According to DFT-PBEsol, Al12CoNi2 (C2/m) has an avg. distance from Co to its 8 NNs of 2.480 angstrom and an avg. distance from Ni to its 8 NNs of 2.476 angstrom. According to DFT-r2SCAN, Co2AuAgSn4 (C2/m) has an avg. distance from Co to its 8 NNs of 2.615 angstrom. At the DFT-r2SCAN level, Ti₃MoAlCo (Amm2) shows an avg. distance from Co to its 8 NNs of 2.691 angstrom. According to DFT-r2SCAN, RuCoNiCu₂Al₅ (Amm2) has an avg. distance from Co to its 8 NNs of 2.507 angstrom. At the DFT-r2SCAN level, Ir2Pd2Co3NiSi4 (Fmm2) shows an avg. distance from Co to its 8 NNs of 2.382 angstrom. At the DFT-r2SCAN level, Ti₈Co₃Ni (C2/m) shows an avg. distance from Co to its 8 NNs of 2.595 angstrom and an avg. distance from Ni to its 8 NNs of 2.608 angstrom.